DFT results

We ran HSE06 on K3NS2O6·H2O (space group P-1) and found that its computed band gap is 6.5 eV.
When KLaSi(CN2)4 (space group P21212) is calculated with r2SCAN + SOC, the spin splitting of the valence band is 0.00 meV, the conduction-band spin splitting Δc is 12 meV and the conduction band spin splitting parameter αc is 0.25 eV Å.
When MoZrHf (space group I4mm, #107) is calculated with r2SCAN, the net magnetization is 0.2 μB per atom.
When VTl4Se4 (space group I-42m, #121) is calculated with r2SCAN+rVV10, the computed band gap is 0.0 eV.
We ran r2SCAN on La2IrAu3Al4 (space group P-4m2) and found that its interband contribution to ε2 at 0.5 eV is 78, its interband contribution to ε2 at 0.75 eV is 50, its interband contribution to ε2 at 1 eV is 33, its interband contribution to ε2 at 1.25 eV is 25, its interband contribution to ε2 at 1.5 eV is 17 and its interband contribution to ε2 at 2 eV is 13.
When LiSrMgSn2 (space group I-4m2) is calculated with r2SCAN, the average partial charge on lithium by Bader partitioning is 0.85 e, the average partial charge on strontium by Bader partitioning is 1.40 e, the average partial charge on magnesium by Bader partitioning is 1.43 e and the average partial charge on tin by Bader partitioning is -1.84 e.
When CaAs2P (space group P-1, #2) is calculated with r2SCAN, the density of states at the Fermi level is 0.007 per eV per atom.
When Cs2U3MoO12 (space group R-3m) is calculated with r2SCAN+U, the m*_DOS (electrons) is 6.8 m_0, the effective density of states in the conduction band at 300 K is 4.5e+20 per cm³, the energy distance to the next-lowest conduction band with the same spin orientation is 0.10 eV, the separation between the spin-up and spin-down conduction band minima is 0.12 eV, the hole eff. mass is 1.4 m_0 and the m*_DOS,h is 1.4 m_0.